First-principles data

## HfZr5AuSn (Pmm2, no. 25)
r2SCAN results
mean distance from Hf to its 14 nearest neighbours: 3.224 Å

## Zr2PSeS (P2/m, no. 10)
rVV10 results
density of states within about 0.4 eV of the Fermi level: 0.339 states/eV per atom
shear modulus (Hill average): 29.52 GPa
Young's modulus (Hill average): 74.33 GPa
highest zone-centre vibration of the computed cell: 364.4 cm⁻¹
energy of mixing from Zr2PS2 and Zr2PSe2 in the R-3m structure: 0.382 meV/atom
Poisson's ratio (Hill average): 0.259

## Rb2LiBi (Cmcm, no. 63)
HSE06 results
computed smallest direct gap: 0.992 eV

## 4H-tin disulfide (P6_3mc, no. 186), under 3 GPa
r2SCAN+D3(BJ) results
change in volume: -7.434 %

## KAgF2 (P6_3/mmc, no. 194)
PET-MAD-S 1.6 (machine-learned potential) results
formation energy: -2.0 eV/atom

## Pb6ZnTe7 (I4/mmm)
HISS+SOC results
computed band gap: 0.4 eV

## BeSe2 (C2/m, no. 12)
r2SCAN results
remark: doubtful
density of states within about 0.2 eV of the Fermi level: 0.162 states/eV per atom
mean Fermi velocity: 5.115 10⁵ m/s

## La2CoGa (R3m)
PBEsol results
lowest optical phonon at the zone centre (negative if imaginary): 103.0 cm⁻¹

## ordered Mg0.5Cd0.5Se0.25Te0.75 (Amm2, no. 38)
PBEsol results
formation energy: -0.7 eV/atom

## Ba2ZnCu (P4/mmm)
MS1 results
volume: 32 Å³/atom

## PbSe2 (lead diselenide) (Pa-3, no. 205)
GFN1-xTB (tight binding) results
remark: without LO-TO splitting
highest zone-center phonon: 294 cm-1

## ordered Mg0.6Zn0.4Se (I-4m2, no. 119), uniaxially strained by +2% along [110]
r2SCAN results
static dielectric constant: 8

## β-MoGe2 (I4/mmm), -1.2% uniaxial strain along [100]
HSE06 results
remark: without LO-TO splitting
highest zone-center phonon: 279 cm-1

## GaAl4N2P3 (I-4m2, no. 119)
HSE06 results
formation energy: -0.7 eV/atom

## ZrAuLi2 (Pmm2, no. 25)
WC results
volume: 18 Å³/atom

## 1T-tantalum disulfide (P-3m1, no. 164), uniaxially strained by +3.6% along [11-20], zero transverse strain
rVV10 results
density of states within about 0.2 eV of the Fermi level: 0.598 states/eV per atom
mean Fermi velocity: 4.636 10⁵ m/s
energy relative to the unstrained cell: 11.69 meV/atom
uniaxial stress, positive in tension: 4.968 GPa